We ran hybrid DFT (HSE06) on Nb3Ti5C8 (R3m) and found that its density of electronic states g(E) within roughly 0.4 eV on either side of the Fermi level is 0.204 states/eV per atom.
We ran DFT (r2SCAN) on the Rh_Co defect in Co2CuSi2 (P4/mbm) (site fraction 1/12) and found that its unit-cell edge length a is 6.582 Å, its c-axis lattice parameter is 2.586 Å, its average distance from the dopant site to its 13 nearest neighbors is 2.593 Å and its volumetric strain based on volume per atom is 1.679 %.
When Cd2Zn3Se2Te3 (Cm) is calculated with hybrid DFT (HSE06), the calculated width of the largest electronic gap close to EF is 1.768 eV and the calculated energy of the lowest unoccupied state relative to the highest occupied state is 1.768 eV.
We ran hybrid DFT (HSE06) on the (001) surface of Ti5Ru6As (Immm) (6.4 Å film) and found that its work function Φ is 4.63 eV.
When VMo6 (10-11) (R-3m) (3.7 Å thick film) is calculated with HSE12s, the calculated energy band gap is 0.00 eV.
When SrB2C2 (100) (I4/mcm) (10.8 Å thick film) is calculated with LAK, the ionization energy is 4.58 eV.
When SnGeSTe (Pm) is calculated with r2SCAN+rVV10, the calculated direct gap Eg,dir is 0.845 eV.
We ran DFT-LDA on Ba3Pd2Zn4 (C2/m) and found that its V/N is 24.8 Å³ per atom.